Calculated properties

At the DD-PBE0 on HSE06 geometries level, the O-Si pair (O_i–Si_In) in cubic In2O3 (charge 0, spin 1/2, on the In site with 6 O at a mean 2.19 Å, about C1 symmetry, nucleus: In with 6 O at 2.07 to 2.28 Å, 2.07 Å from the atom with the most spin) (remark: this charge is never the stable one; the isotropic part lacks core polarization) shows an isotropic ¹¹⁵In hyperfine coupling a of -98.7 MHz and an axial ¹¹⁵In hyperfine coupling b (A∥ = a + 2b) of -2.39 MHz.